Computed values

compound, space group, system, functional, remark, net magnetic moment μ [μB/atom]
ordered Hf0.8Zr0.2Co, #123, -, r2SCAN, doubtful, 0.48
NiS6F2, C2/m, "sheet, 1 layer", r2SCAN+rVV10, not the ground state, 0.22
Fe1 Pt5, #189, "(10-10) surface plane, 16.5 Å film", PBEsol, -, 0.77
UPS, P4/nmm, "(100) surface, 14.8 Å film", HSE06, -, 0.80
Ba1 Co1 O8 V2, #147, -, PBEsol, -, 0.08
Co4 Ru1 Zr5, #123, "(110) surface plane, 9.0 Å film", PBEsol, -, 0.00
C1 Fe2 Sc2 Sn2, #12, "(010) surface plane, 8.4 Å film", vdW-DF, -, 0.57
Al1 Co3 Ti2, #65, "(100) surface plane, 4.1 Å film", PBEsol, -, 0.00
Co5 Fe1 Ga4, #123, "(110) surface plane, 4.0 Å film", PBEsol, -, 0.70
B4 U1 W1, #65, -, PBEsol, doubtful, 0.11
Cu1 In2 Mn1, #123, -, PBEsol+SOC, -, 0.72
Ni2 Pt1, #12, "(010) surface plane, 7.3 Å film", HSE06, "doubtful: the run may have ended in a false, metastable or unconverged electronic or spin state", 0.78
tetragonal rutile VO2, -, "(110) surface plane, 9.6 Å film", HSE12s, -, 0.33
Cs2MnBr6, -, "(111) film, about 12 Å thick (on the ordered crystal's own axes), with Tl for the outermost Cs", N12-SX, -, 0.33
Au2 Ba1 Se4 V1, #23, "(010) surface plane, 7.8 Å film", HSE06, -, 0.12
Fe1 Ni8 Pt2, -, "(100) film, about 12 Å thick (on the ordered crystal's own axes), with Mn for the outermost Pt", AM05, -, 1.08
Ce1 Cu2 Li1 P2, #164, "(11-20) surface plane, 5.9 Å film", PBEsol, -, 0.12
Br6 K2 V1, #225, -, r2SCAN+SOC, -, 0.11
Al1 Mn1 Ni1 Rh1, #216, "(110) surface plane, 4.1 Å film", TM, -, 1.11
O3 Sr1 V1, #11, "(010) surface plane, 5.9 Å film", PBEsol, -, 0.20
Ge1 Rh1 Ti1, -, "(11-20) film, about 9 Å thick (on the ordered crystal's own axes), with Co for the outermost Rh", r2SCAN, -, 0.25
TaVMo, -, "(100) film, about 8 Å thick (on the ordered crystal's own axes), with Cr for the outermost V", r2SCAN, doubtful, 0.41
Mn2 Pt5 Zn1, #55, -, HSE06, -, 1.17
ZnMoF6, C2/m, -, LDA, -, 0.25